Simulation summary

| Formula | Symmetry | System | Method | Cell volume per atom [Å^3/atom] |
|---|---|---|---|---|
| monoclinic TiTaMo₄ | P2/m | +0.75% biaxial strain in the (001) plane | EAM (force field) | 16 |
| orthorhombic ordered In₀.₅Ga₀.₅Se | I222 | - | MACE-MPA-0 (machine-learned potential) | 27 |